r²SCAN predicts that FePd$_3$Cu (1 1 0) (No. 63) (7.6 Å film) has a DOS near E$_F$ (about ±0.2 eV) of 0.525 states/eV per atom and a maximum atom-resolved spin moment of 3.589 μ_B.
PBEsol predicts that PdInPb (No. 46) has a ΔE$_f$ of -0.31 eV atom⁻¹.
PBEsol predicts that a neutral As-on-Au antisite in Ti4AuC2As (P-6m2) (32-atom cell, from the pure elements) has an energy of formation of -0.70 eV.
r²SCAN predicts that an arsenic-on-selenium substitution (site 4 of 5) in Mo$_3$VS$_3$Se$_5$ (No. 156) (1 in 15) has a DOS near E$_F$ (about ±0.4 eV) of 0.284 states/eV per atom, a spin polarisation near the Fermi level of -9.64 %, a net spin magnetisation per cell of 2.991 μ_B and a maximum atom-resolved spin moment of 1.032 μ_B.
r²SCAN+SOC predicts that Hf$_3$Ti$_2$C$_2$N$_3$ (0 1 0) (No. 44) (6.7 Å film) (remark: doubtful: it includes the strain energy of another functional's geometry) has a surface energy of 1.64 J/m2.
HSE06 predicts that Nb$_4$W$_3$Mo$_4$ (1 1 0) (No. 12) (4.4 Å film) has a computed bandgap energy of 0.00 eV.
PBEsol+DMFT gives RuCoNiAl (1 0 0) (No. 119) (7.2 Å film) a highest long-lived on-site d-electron moment in the paramagnetic (PM) phase of 1.127 μ_B, a largest unscreened (instantaneous) d-shell local moment of 1.687 μ_B and a quasiparticle mass renormalization of 2.078.
r²SCAN+D3(BJ) gives a platinum-on-gallium substitution (site 1 of 2) in gamma-gallium(II) selenide (1 in 14) an a of 3.782 Å, a cell parameter along the c axis of 23.64 Å, a ⟨d$_{NN}$⟩ (dopant site, 4-fold coordination) of 2.432 Å and a ΔV$_{atom}$/V$_{atom}$ of -0.505 %.
r²SCAN+SOC predicts that LaAu$_2$Ag$_2$ (1 0 0) (No. 139) (8.0 Å film) has a work function φ of 3.56 eV.
PBEsol predicts that Ti$_4$CoCu$_3$ (1 0 0) (No. 107) (8.6 Å film) has a DOS near E$_F$ (about ±0.2 eV) of 0.861 states/eV per atom.
MACE-MPA-0 (machine-learned potential) gives Ti$_4$Mo$_4$C$_3$N$_5$ (No. 156) a Hill-averaged shear modulus G$_H$ of 134.3 GPa, a Hill-averaged Young's modulus of 355.3 GPa, an elastic stiffness coefficient c$_{11}$ of 518.1 GPa, an elastic stiffness coefficient c$_{12}$ of 209.6 GPa, an elastic stiffness coefficient c$_{13}$ of 241.1 GPa and an elastic stiffness coefficient c$_{33}$ of 596.8 GPa.
HSE06 gives a zinc-on-aluminum substitution in antiperovskite Y$_3$AlC (1 in 8) (remark: doubtful: the moment doesn't fit the electron count, so bands are partly filled on this k-mesh) a computed electronic gap between occupied and empty levels of 0.000 eV, a net spin magnetisation per cell of 1.49 μ_B and a maximum atom-resolved spin moment of 0.224 μ_B.
PBEsol predicts that RbLiCuAs (P21/m) has a ΔE$_f$ of -0.38 eV atom⁻¹.
HISS predicts that FeSbSe (0 1 0) (No. 14) (12.1 Å film) has a computed bandgap energy of 0.60 eV.
PBEsol predicts that an oxygen-on-nitrogen substitution (site 3 of 8) in ordered Sc$_{0.375}$In$_{0.125}$Al$_{0.5}$N (No. 6) (6.25% O) (remark: doubtful) has a net spin magnetisation per cell of 0.165 μ_B and a maximum atom-resolved spin moment of 0.017 μ_B.
r²SCAN predicts that Pd$_8$CuGe$_2$ (0 0 1) (No. 71) (11.5 Å film) has a computed bandgap energy of 0.00 eV.